r²SCAN run on HfTa2B4 (hafnium tantalum boride) (space group Immm) finished: absorption of a small sphere in water (400 to 700 nm) = 14 μm²/μm³, absorption of a small sphere in water (700 to 1350 nm) = 4.8 μm²/μm³
r²SCAN run on Y6SbP2S3 (space group C2/m) finished: absorption of a small sphere in water (400 to 700 nm) = 12 μm²/μm³, absorption of a small sphere in water (700 to 1350 nm) = 24 μm²/μm³
r²SCAN run on Zr2ZnAs (zirconium zinc arsenide) (space group P21/m) finished: absorption of a small sphere in water (400 to 700 nm) = 14 μm²/μm³, absorption of a small sphere in water (700 to 1350 nm) = 6.1 μm²/μm³
r²SCAN run on GaY6Se3S2 (space group C2/m) finished: absorption of a small sphere in water (400 to 700 nm) = 25 μm²/μm³, absorption of a small sphere in water (700 to 1350 nm) = 15 μm²/μm³
r²SCAN run on Sc-Ag-Ga compound Sc3Ag4Ga2 (space group C2/m) finished: absorption of a small sphere in water (400 to 700 nm) = 23 μm²/μm³, absorption of a small sphere in water (700 to 1350 nm) = 6.3 μm²/μm³
r²SCAN run on La2CoZnN (space group P4/mmm) finished: absorption of a small sphere in water (400 to 700 nm) = 22 μm²/μm³, absorption of a small sphere in water (700 to 1350 nm) = 6.0 μm²/μm³
r²SCAN run on Nb-Pt compound NbPt2 (space group Immm) finished: absorption of a small sphere in water (400 to 700 nm) = 9.3 μm²/μm³, absorption of a small sphere in water (700 to 1350 nm) = 4.0 μm²/μm³
r²SCAN run on BaSr3Ni (space group Pm-3m) finished: absorption of a small sphere in water (400 to 700 nm) = 40 μm²/μm³, absorption of a small sphere in water (700 to 1350 nm) = 9.0 μm²/μm³
r²SCAN run on Ba-Y-Ga compound BaYGa (space group P4/nmm) finished: absorption of a small sphere in water (400 to 700 nm) = 17 μm²/μm³, absorption of a small sphere in water (700 to 1350 nm) = 5.2 μm²/μm³
r²SCAN run on TaMnFeCo (space group F-43m) finished: absorption of a small sphere in water (400 to 700 nm) = 9.4 μm²/μm³, absorption of a small sphere in water (700 to 1350 nm) = 3.8 μm²/μm³
r²SCAN run on Ba-Mg-Zn compound Ba2Mg3Zn4 (space group Cmce) finished: absorption of a small sphere in water (400 to 700 nm) = 22 μm²/μm³, absorption of a small sphere in water (700 to 1350 nm) = 4.0 μm²/μm³
r²SCAN run on Nb-Pd-Pt compound NbPdPt (space group Pmmm) finished: absorption of a small sphere in water (400 to 700 nm) = 10 μm²/μm³, absorption of a small sphere in water (700 to 1350 nm) = 4.4 μm²/μm³
r²SCAN run on Mo-Fe compound Mo2Fe (space group I4/mcm) finished: absorption of a small sphere in water (400 to 700 nm) = 7.8 μm²/μm³, absorption of a small sphere in water (700 to 1350 nm) = 3.1 μm²/μm³
r²SCAN run on Ca-Ru-Ga compound CaRu2Ga3 (space group P6/mmm) finished: absorption of a small sphere in water (400 to 700 nm) = 16 μm²/μm³, absorption of a small sphere in water (700 to 1350 nm) = 7.9 μm²/μm³
r²SCAN run on Sr-Ir-Ga compound SrIr4Ga6 (space group P-6m2) finished: absorption of a small sphere in water (400 to 700 nm) = 17 μm²/μm³, absorption of a small sphere in water (700 to 1350 nm) = 4.0 μm²/μm³
r²SCAN run on YZnIn6 (space group P4/mmm) finished: absorption of a small sphere in water (400 to 700 nm) = 8.1 μm²/μm³, absorption of a small sphere in water (700 to 1350 nm) = 2.1 μm²/μm³